Computed values

Calculations on BiCuSn3Se5 (P3m1) with r2SCAN meta-GGA yield a ΔH_f of -0.4 eV per atom.

Calculations on Sb8Te9 (P-3m1) with rev-vdW-DF2 yield a ΔH_f of -0.1 eV per atom.

With r²SCAN+D4, we obtain for Br2CHf2 (P-3m1) a ΔH_f of -1.4 eV per atom.

As measured, Fe3O4 (magnetite, Fd-3m) has a formation enthalpy of -1118.4 kJ/mol (298.15 K). With r²SCAN+U, we obtain for Fe3O4 (P4_1) a ΔH_f of -1.7 eV per atom.

Experiment gives InS (Pnnm) a formation enthalpy of -33.6 kcal/mol (298 K, combustion calorimetry). With r²SCAN+rVV10, we obtain for InS (P63/mmc) a ΔH_f of -0.7 eV per atom.

With r2SCAN meta-GGA, we obtain for Cu3HfO4 (C2/m) a ΔH_f of -1.7 eV per atom.

With r²SCAN+rVV10, we obtain for Cu9Sc5Se12 (P2) a ΔH_f of -1.0 eV per atom.

With r2SCAN meta-GGA, we obtain for As2Mg (I4_122) a ΔH_f of -0.4 eV per atom.

With r2SCAN meta-GGA, we obtain for Sc6Si10O29 (P-1) a ΔH_f of -3.3 eV per atom.

With DFT (PBEsol), we obtain for BBaFO3Zn (P-6) a ΔH_f of -2.6 eV per atom.

Calculations on Ba9O8 (I4/mmm) with r²SCAN+rVV10 yield a ΔH_f of -2.6 eV per atom.

Calculations on In3Ni2Sc3 (P-62m) with r2SCAN meta-GGA yield a ΔH_f of -0.5 eV per atom.

With r2SCAN meta-GGA, we obtain for Be6NiRh (Fm-3m) a ΔH_f of -0.3 eV per atom.

With r2SCAN meta-GGA, we obtain for C3NbTi2 (P-3m1) a ΔH_f of -0.9 eV per atom.

With r²SCAN+rVV10, we obtain for CdSb2Zn (Pca2_1) a ΔH_f of -0.1 eV per atom.

Calculations on Na2CuAl3Se6 (C2/c) with r2SCAN meta-GGA yield a ΔH_f of -1.1 eV per atom.

With vdW-DF-cx, we obtain for BiS (P-3m1) a ΔH_f of -0.3 eV per atom.

Calculations on BaPtSb (P-6m2) with r²SCAN+rVV10 yield a ΔH_f of -1.1 eV per atom.

Calculations on KAgAl2S4 (Pbca) with r²SCAN+rVV10 yield a ΔH_f of -1.2 eV per atom.

Measurements on MnS (α, Fm-3m) find a formation enthalpy of -51.2 kcal/mol (298 K). Calculations on MnS (P6_3/mmc) with r2SCAN meta-GGA yield a ΔH_f of -1.1 eV per atom.

Calculations on Li2ScTiB6 (P-6m2) with r2SCAN meta-GGA yield a ΔH_f of -0.7 eV per atom.

Calculations on Co7Fe14S8Sb16Sn5Sr8Ta19Zr2 (Imm2) with r2SCAN meta-GGA yield a ΔH_f of -0.7 eV per atom.

Calculations on HHfLuO3 (R3m) with r2SCAN meta-GGA yield a ΔH_f of -3.1 eV per atom.

In the lab, O9Ti5 (P-1) shows a formation enthalpy of -4319.5 kJ/mol, or -3.1978 eV/atom (298 K). Calculations on O9Ti5 (C2/m) with r2SCAN meta-GGA yield a ΔH_f of -3.2 eV per atom.

Calculations on B5BeY2Zr (P-6m2) with r2SCAN meta-GGA yield a ΔH_f of -0.6 eV per atom.

With r²SCAN+rVV10, we obtain for Tl2MgGeSe4 (C2/c) a ΔH_f of -0.7 eV per atom.

Calculations on AlFe14Ga (Cmmm) with r2SCAN meta-GGA yield a ΔH_f of -0.1 eV per atom.

Calculations on MgTe9 (C2) with r²SCAN+rVV10 yield a ΔH_f of -0.2 eV per atom.

Calculations on Mn5O8Zn3 (R-3m) with r²SCAN+U yield a ΔH_f of -1.8 eV per atom.

Calculations on Ca6Li2O11Sc4 (Pmmm) with r2SCAN meta-GGA yield a ΔH_f of -3.0 eV per atom.

With r2SCAN meta-GGA, we obtain for GaInPb2 (P2/c) a ΔH_f of 0.0 eV per atom.

With r2SCAN meta-GGA, we obtain for Y2Sc3Se5 (R-3m) a ΔH_f of -1.9 eV per atom.